First-principles data

dissociation of adsorbed CH2C into adsorbed CHC and H on Ni(111) by harmonic transition-state theory on rev-vdW-DF2 (remark: this method missed its lab check on barriers) → log10 k_f(200 °C) in s⁻¹ 5.4, log10 k_f(300 °C) in s⁻¹ 6.7, log10 k_f(400 °C) in s⁻¹ 7.6, log10 of the reverse reaction rate per site in s⁻¹ at unit coverages and 300 °C 5.5
yttrium interstitial in amorphous Ru50Ta50, geometry-optimized from the largest cavities, site average by PBEsol on r2SCAN geometries (remark: not checked against measurements; a learned potential made the glass) → E_sol (ref. bulk Y) 0.84 eV, solution energy at the easiest hop's saddle against bulk Y 2.84 eV
titanium mononitride (TiN) (Fm-3m, No. 225), under uniaxial strain perpendicular to (110), in-plane lattice parameters fixed by r²SCAN (remark: run without spin, though a magnetic state lies lower at the highest stress; past the first instability in r2SCAN) → ΔV/V_0 at 9% tensile strain 9.0 %, ΔV/V_0 at 12% tensile strain 12.0 %, ΔV/V_0 at 15% tensile strain 15.0 %, ΔV/V_0 at 18% tensile strain 18.0 %, ΔV/V_0 at 21% tensile strain 21.0 %, ΔV/V_0 at 24% tensile strain 24.0 %
amorphous form of InGaZnO4, Zn atom (neighbours O at 1.94, 1.97 and 2.06 Å; nearest metal Zn at 3.19 Å; 1.72 Å from the defect) at an O vacancy (charge +2; the missing O was bonded to 3 In and 1 Zn; nearest metals Zn at 1.7 Å, In at 2.2 Å, In at 2.3 Å, Ga at 3.1 Å and Ga at 3.3 Å) by LAK on r2SCAN geometries (remark: such values missed their lab check; a learned potential made the glass; includes a lasting rearrangement of the glass) → nuclear quadrupole coupling constant C_Q of ⁶⁷Zn 40.9 MHz, EFG tensor asymmetry 0.56